compound & symmetry & case & method & remark & E_surf [J m-2] \\
\hline
BaLaS2F & P4/nmm & (100)-oriented surface, slab thickness = 8.3 Å & MS0 & doubtful: it includes the strain energy of another functional's geometry & 0.65 \\